Simulation summary

- Rb2CoCl4 in Pnma: r2SCAN+U+rVV10 me*[100] 9.8 m_e, me* along b 11 m_e
- intermetallic La2Ni2Ga in Immm: r2SCAN formation energy from the elements -0.45 eV/atom
- Ra2CmTaO6 in Fm-3m: r2SCAN zz component of the O electric-field-gradient tensor in its principal axis system -0.39 ×10²¹ V/m², η of the EFG at O 0.00, magnitude of the O quadrupole coupling constant 0.240 MHz, highest O NQR frequency 0.072 MHz
- intermetallic Ag2Zn3Al3 in C2/m: r2SCAN absorption cross section per particle volume (C_abs/V) for a small sphere immersed in water, 400 to 700 nm 6.2 μm²/μm³, absorption cross section per particle volume (C_abs/V) for a small sphere immersed in water, 700 to 1350 nm 2.1 μm²/μm³
- gadolinium indium nitride (Gd3InN) in Pm-3m: r2SCAN Fermi-level density of states 0.31 per eV per atom
- intermetallic Mg14ZrV in Amm2: r2SCAN minimum Mg–V interatomic distance 2.99 Å, distance between nearest magnesium atoms 3.05 Å, minimum Mg–Zr interatomic distance 3.09 Å
- intermetallic CaCo4Sn12 in Im-3, 119Sn Mössbauer spectrum: r2SCAN isomer shift (IS) at the Sn site relative to CaSnO3 or SnO2 2.27 mm/s, Sn Mössbauer ΔEQ 1.83 mm/s, zz component of the Sn electric-field-gradient tensor in its principal axis system -21.7 ×10²¹ V/m²
- V12Si3As in Pmmm: r2SCAN stiffness coefficient c11 322 GPa, stiffness coefficient c12 146 GPa, stiffness coefficient c13 155 GPa, stiffness coefficient c22 323 GPa, stiffness coefficient c23 146 GPa, stiffness coefficient c33 336 GPa
- intermetallic Cu2Ag3Zn4 in C2/m: r2SCAN reflectivity for light of wavelength 450 nm 51 %, reflectivity for light of wavelength 550 nm 71 %, reflectivity for light of wavelength 633 nm 86 %, reflectivity for light of wavelength 650 nm 87 %
- cesium barium chloride (Cs2BaCl4) in Pbam: r2SCAN+rVV10 Cs 5p electron count per atom (filled states) 6.0, cesium 5p band centre (filled states only, valence band top at zero) -5.68 eV, Ba 5p electron count per atom (filled states) 6.0, barium 5p band centre (filled states only, valence band top at zero) -10.15 eV, Cl 3p electron count per atom (filled states) 5.8, chlorine 3p band centre (filled states only, valence band top at zero) -0.51 eV
- C17H18O2 in P2_1: r2SCAN+rVV10 energy above the convex hull 165 meV atom⁻¹, cohesive energy 4.96 eV/atom, ρ 1.28 g/cm^3
- vanadium ruthenium germanide (V4Ru5Ge) in P4/mmm: r2SCAN logarithmic volume derivative of the magnetic moment 3.73, bulk modulus (K) 245 GPa
- strontium iridium boride (SrIrB) in Cmce: r2SCAN minimum Ir–B interatomic distance 2.06 Å, minimum Sr–B interatomic distance 3.20 Å
- intermetallic Ce3Ag4Sn4 in Immm: r2SCAN average volume per atom 24.8 Å³/atom
- ordered CaSe0.75S0.25 in P4/mmm: r2SCAN+rVV10 calculated E_gap 2.48 eV
- sodium manganese scandium fluoride (NaMnScF6) in P4_2nm: HSE06 calculated direct band gap 6.02 eV
- C14H9CuNO5 in P2_1: r2SCAN+rVV10 band gap pressure coefficient 17.6 meV/GPa, calculated derivative of the band gap with respect to ln V -0.32 eV, bulk modulus (K) 18.3 GPa
- intermetallic TaMn4Pt in F-43m: r2SCAN ρ 12 g/cm^3
- intermetallic Mg4AgIn7 in C2/m: r2SCAN average volume per atom 22.9 Å³/atom
- intermetallic Pt3Cu3Zn2 in Pmmm: r2SCAN unscreened Drude plasma energy 6.12 eV, minimum principal-axis bare plasma energy ħω_p,min 5.53 eV, Q_LSP (−ε′/ε″) at 633 nm 0.41, solar absorptance at zero transmittance 33 %, daylight transmission at 10 nm thickness 25 %, hyperbolic window width 0.00 eV
- potassium barium selenide (K8BaSe6) in I-42m: r2SCAN+rVV10 Fermi-level density of states 0.24 per eV per atom
- BaAgAuSb2 in P4/nmm: r2SCAN+rVV10 lightness in the CIE L*a*b* color space 71, CIELAB a* (+ red, − green) -2, b* -4, chroma C* 4
- intermetallic MgPd2In in Cmcm: r2SCAN hyperbolic window width 0.00 eV, mean ε2 over 800–2500 nm (interband only, no Drude term) 15
- indium tin selenide (InSnSe) in P-3m1: r2SCAN+rVV10 formation energy from the elements -0.36 eV/atom
- NbSeCl in R3m: r2SCAN+rVV10 minimum Nb–Cl interatomic distance 2.54 Å, minimum Nb–Se interatomic distance 2.57 Å
- C6H8Cl4N4Pt in C2/c: r2SCAN with spin–orbit coupling valence-band spin-splitting energy 0.00 meV, spin-splitting parameter α of the valence band 0.00 eV Å, conduction-band spin splitting Δc 0.00 meV, coefficient α of the linear-in-k spin splitting in the conduction band 0.00 eV Å
- Sr8Cu4Mn6O15S4 in C2/m: r2SCAN average volume per atom 14.0 Å³/atom
- C22H10Cl4N2 in P-1: r2SCAN+rVV10 hole effective mass at 21° from the a axis 2.2 m_e, hole mass along an axis tilted 13° from [11−1] 3.2 m_e
- gahnite (zinc aluminate): r2SCAN band gap pressure coefficient 36.2 meV/GPa, calculated derivative of the band gap with respect to ln V -7.70 eV, calculated volume deformation potential of the minimum direct band gap -7.70 eV, bulk modulus (K) 213 GPa [lab value: bulk modulus 201.7 GPa]
- vanadium gold nitride (V2AuN) in R-3m: r2SCAN mean Bader charge on vanadium atoms 1.34 e, mean Bader charge on gold atoms -0.91 e, mean Bader charge on nitrogen atoms -1.77 e
- strontium platinum gallium germanide (SrPt2GaGe) in P4/nmm: r2SCAN absorption cross section per particle volume (C_abs/V) for a small sphere immersed in water, 400 to 700 nm 29 μm²/μm³, absorption cross section per particle volume (C_abs/V) for a small sphere immersed in water, 700 to 1350 nm 5.7 μm²/μm³
- intermetallic Y2PdGa10 in I4/mmm: r2SCAN average volume per atom 18.8 Å³/atom